Compound	Space group	Case	Method	Remark	Result
W2CoNi	No. 225	at p = 6 GPa	PBEsol	doubtful	DOS near EF (about ±0.2 eV) 1.514 states/eV per atom; mean carrier speed at the Fermi energy 2.936 10⁵ m/s
Cr3Ge	No. 221	(111)-plane biaxial strain: -0.75%	PBE	-	DOS near EF (about ±0.2 eV) 1.361 states/eV per atom; mean carrier speed at the Fermi energy 2.363 10⁵ m/s; strain energy 1.211 meV atom⁻¹; mean biaxial stress (tension positive) -2.309 GPa
CaNi2Si	No. 194	-	revTPSS	-	DOS near EF (about ±0.2 eV) 0.555 states/eV per atom
Co2SSb2O	Pm	-0.75% biaxial strain in the (010) plane	PBE	doubtful	DOS near EF (about ±0.2 eV) 0.221 states/eV per atom
V2SeS	C2/m	-2.25% uniaxial strain along [010], other dimensions held	PBEsol	-	DOS near EF (about ±0.2 eV) 0.973 states/eV per atom; strain energy 5.279 meV atom⁻¹; σ (uniaxial, tension positive) -5.231 GPa
GaAl3	Cmmm	-	PBEsol	-	DOS near EF (about ±0.2 eV) 0.389 states/eV per atom; Voigt–Reuss–Hill shear modulus 21.27 GPa; Young's modulus (Voigt–Reuss–Hill average) 58.32 GPa; νH 0.371; isotropic aggregate VP 5.211 km/s; shear sound speed (polycrystalline) 2.360 km/s
Ga4PbSi	No. 160	-	TPSS	-	DOS near EF (about ±0.2 eV) 0.419 states/eV per atom
Zn2Ge2C3	No. 160	-	PBE	-	DOS near EF (about ±0.2 eV) 0.161 states/eV per atom
theta-TaN	No. 187	-	PBEsol	-	DOS near EF (about ±0.2 eV) 0.034 states/eV per atom; E − EWZ -441.4 meV atom⁻¹
PtNi2	No. 164	-	PBE	-	DOS near EF (about ±0.2 eV) 1.593 states/eV per atom; mean carrier speed at the Fermi energy 2.809 10⁵ m/s; spin polarisation of the electronic states near the Fermi level -75.59 %; max. atomic spin moment ms 0.737 μ_B
NiH	No. 131	-	PBE	-	DOS near EF (about ±0.2 eV) 0.488 states/eV per atom; mean carrier speed at the Fermi energy 3.322 10⁵ m/s
rutile-type RuO2	-	-	PBE	-	DOS near EF (about ±0.2 eV) 0.569 states/eV per atom
ordered Ta0.5Nb0.5C	No. 187	-	PBE	-	DOS near EF (about ±0.2 eV) 0.460 states/eV per atom
TiS2	No. 164	(0001)-plane biaxial strain: +1%	GFN1-xTB (tight binding)	doubtful: it relaxed to a cell whose proportions differ from the given one's by over 8%	DOS near EF (about ±0.2 eV) 0.391 states/eV per atom; mean carrier speed at the Fermi energy 0.989 10⁵ m/s; strain energy 1.639 meV atom⁻¹; mean biaxial stress (tension positive) 1.222 GPa
SnCdTe2	No. 187	at the lattice parameters of SnZnTe2	PBE+D3(BJ)	-	DOS near EF (about ±0.2 eV) 0.475 states/eV per atom
Ge3C	No. 156	(0001)-plane biaxial strain: +1.6%	GFN1-xTB (tight binding)	-	DOS near EF (about ±0.2 eV) 0.140 states/eV per atom; strain energy 5.316 meV atom⁻¹; mean biaxial stress (tension positive) 2.734 GPa
rutile-type IrO2	-	ε_[001] = +2%, uniaxial	WC	-	DOS near EF (about ±0.2 eV) 0.481 states/eV per atom
W2Mo	No. 69	-	PBE	-	DOS near EF (about ±0.2 eV) 0.520 states/eV per atom; mean carrier speed at the Fermi energy 7.202 10⁵ m/s
Zr2In3Al3	P-4m2	+1.5% uniaxial strain along [001]	PBE	-	DOS near EF (about ±0.2 eV) 0.531 states/eV per atom; strain energy 0.701 meV atom⁻¹; σ (uniaxial, tension positive) 0.805 GPa
RuNiCu	No. 156	-	PBE	-	DOS near EF (about ±0.2 eV) 1.135 states/eV per atom
KLaHfNbO6	F-43m	at 2.5 GPa	PBE	-	DOS near EF (about ±0.2 eV) 0.253 states/eV per atom
BGaAlSb3	No. 156	-	PBEsol	-	DOS near EF (about ±0.2 eV) 0.043 states/eV per atom
BaZn2Ga2	No. 129	-	PBEsol	-	DOS near EF (about ±0.2 eV) 0.476 states/eV per atom
CrV4N5	No. 166	at p = 8 GPa	PBEsol	-	DOS near EF (about ±0.2 eV) 0.730 states/eV per atom; spin polarisation of the electronic states near the Fermi level -1.36 %; max. atomic spin moment ms 1.982 μ_B